Simulation summary

r2SCAN with HSE06 band edges predicts that Mg(Be) in zinc-blende beryllium sulfide in F-43m (in the growth that favours it most) has an energy of formation for net charge 0 with the electron chemical potential at the VBM of 0.98 eV.